DFT results

When LaAg8Te6 (R-3) is calculated with r²SCAN+rVV10, the near-Fermi-level density of states (DOS, window half-width ≈ 0.4 eV) is 0.371 states/eV per atom.
We ran HSE12s on a substitutional Ba impurity at the Sr site (Ba_Sr) (9-fold site) in Sr4Nb3O10 (I4/mmm, No. 139) (substitution level 1/8) and found that its near-Fermi-level density of states (DOS, window half-width ≈ 0.4 eV) is 0.186 states/eV per atom.
When a substitutional Zn impurity at the Al site (Zn_Al) in FeCoAl2 (P4/mmm, No. 123) (substitution level 1/16) is calculated with PBEsol, the near-Fermi-level density of states (DOS, window half-width ≈ 0.4 eV) is 0.777 states/eV per atom, the spin polarization near the Fermi level is -38.76 %, the total magnetic moment per cell is 4.682 μB and the largest on-site spin moment is 0.934 μB.
When CrIr3 (P63/mmc, No. 194) is calculated with r2SCAN, the near-Fermi-level density of states (DOS, window half-width ≈ 0.4 eV) is 0.732 states/eV per atom, the spin polarization near the Fermi level is 36.40 %, the Voigt–Reuss–Hill shear modulus is 175.0 GPa, the VRH Young's modulus is 441.9 GPa, the elastic stiffness coefficient c11 is 602.0 GPa and the elastic stiffness coefficient c12 is 182.8 GPa.
When a neutral C vacancy defect (Vac_C) (site 6 of 6) in W3MoSi2C6 (P3m1, No. 156) (calculated in a cell of 48 atoms) is calculated with v2-sregTM, the near-Fermi-level density of states (DOS, window half-width ≈ 0.4 eV) is 0.445 states/eV per atom.
We ran HSE06 on Pd substituting for Ru in VRuCoSi3 (R3m) (1 in 4) and found that its near-Fermi-level density of states (DOS, window half-width ≈ 0.4 eV) is 0.393 states/eV per atom.
We ran r2SCAN on Hf5N2 (P-1, No. 2) and found that its near-Fermi-level density of states (DOS, window half-width ≈ 0.4 eV) is 0.522 states/eV per atom.
When CoAl5 (I4/mcm, No. 140) is calculated with MS1, the near-Fermi-level density of states (DOS, window half-width ≈ 0.4 eV) is 0.316 states/eV per atom.
When Ti2NbAl9 (C2/m, No. 12) is calculated with r2SCAN, the near-Fermi-level density of states (DOS, window half-width ≈ 0.4 eV) is 0.331 states/eV per atom.
When a substitutional Hf impurity at the Bi site (Hf_Bi) in Y2BiO2 (I4/mmm, No. 139) (substitution level 1/5) is calculated with OFR2, the near-Fermi-level density of states (DOS, window half-width ≈ 0.4 eV) is 0.203 states/eV per atom.
We ran r²SCAN+rVV10 on a substitutional Ir impurity at the Ni site (Ir_Ni) in ZrNi2Si2 (I4/mmm, No. 139) (substitution level 1/10) and found that its near-Fermi-level density of states (DOS, window half-width ≈ 0.4 eV) is 0.539 states/eV per atom.
When a substitutional B impurity at the C site (B_C) (site 6 of 7) in Hf2Ta3Nb2C7 (I4mm, No. 107) (doped with 7.14% boron) is calculated with r²SCAN-L, the near-Fermi-level density of states (DOS, window half-width ≈ 0.4 eV) is 0.298 states/eV per atom.
When Ni2CuAl3 (P4/mmm, No. 123) is calculated with PBEsol+SOC, the near-Fermi-level density of states (DOS, window half-width ≈ 0.4 eV) is 0.298 states/eV per atom.
When MnGa12 (Im-3, No. 204) is calculated with MVS, the near-Fermi-level density of states (DOS, window half-width ≈ 0.4 eV) is 0.374 states/eV per atom, the spin polarization near the Fermi level is -8.22 % and the largest on-site spin moment is 3.570 μB.
We ran MS1 on Rh6CuAl5 (C2/m, No. 12) and found that its near-Fermi-level density of states (DOS, window half-width ≈ 0.4 eV) is 0.274 states/eV per atom.
When a neutral Ru vacancy defect (Vac_Ru) in RuCo2CuAl4 (P4/mmm, No. 123) (calculated in a cell of 32 atoms) is calculated with PBEsol, the near-Fermi-level density of states (DOS, window half-width ≈ 0.4 eV) is 0.454 states/eV per atom.